{"formula": "(100)-oriented CaCu2As2 surface", "sg": "No. 129", "case": "8.2 Å slab", "xc": "r²SCAN-L", "remark": "doubtful: it includes the strain energy of another functional's geometry", "E_surf [J m⁻²]": 0.7}
{"formula": "Rh2NiPtGe2", "sg": "P-4m2", "xc": "PBEsol", "V/N [Å³ per atom]": 15}
{"formula": "(010)-oriented Ag2HgGeSSe3 surface", "sg": "No. 8", "case": "16.6 Å slab", "xc": "r²SCAN+SOC", "remark": "doubtful: it includes the strain energy of another functional's geometry", "E_surf [J m⁻²]": 0.3}
{"formula": "Sc4Zr5", "sg": "No. 139", "xc": "mBEEF", "near-Fermi-level density of states (DOS, window half-width ≈ 0.2 eV) [states/eV per atom]": 1.298}
{"formula": "In6P5As", "sg": "C2", "xc": "r²SCAN", "V/N [Å³ per atom]": 26}
{"formula": "TaW4S9Te", "sg": "R3m", "case": "neutral F interstitial, 45-atom cell", "xc": "r²SCAN+rVV10", "remark": "doubtful: the cells may differ in a second way, such as a distortion that only some of them made, so their differences needn't come from the stated change", "max. displacement of host atoms [Å]": 1.807}
{"formula": "Hf2Zr3TiFeSe2", "sg": "No. 8", "xc": "r²SCAN+rVV10", "near-Fermi-level density of states (DOS, window half-width ≈ 0.4 eV) [states/eV per atom]": 0.688, "E_mix (ref. Hf3Zr3FeSe2 and Zr3Ti3FeSe2, both P31m) [meV atom⁻¹]": 23.47}
{"formula": "As2Se3", "case": "S substituting for Se (3-fold site) in a sheet, 1 in 27", "xc": "LDA", "ionization energy [eV]": 5.3}
{"formula": "CoPt2O6", "case": "(10-10) film, about 13 Å thick (on the ordered crystal's own axes), with Se for the outermost O", "xc": "HSE06", "calculated E_gap [eV]": 0.0}
{"formula": "Fe2Ga2S5", "sg": "No. 164", "xc": "rVV10", "remark": "not the ground state", "near-Fermi-level density of states (DOS, window half-width ≈ 0.2 eV) [states/eV per atom]": 0.840, "DOS spin polarization near EF [%]": -63.12, "maximum local spin moment [μ_B]": 3.205}
{"formula": "Hf3Rh2In3", "sg": "No. 189", "xc": "AM05", "near-Fermi-level density of states (DOS, window half-width ≈ 0.4 eV) [states/eV per atom]": 0.494}
{"formula": "W2Ir9Pt", "sg": "No. 123", "case": "neutral vacant iridium site (site 1 of 4), relative to the pure elements, supercell of 48 atoms", "xc": "PBEsol", "defect formation energy [eV]": 2.2}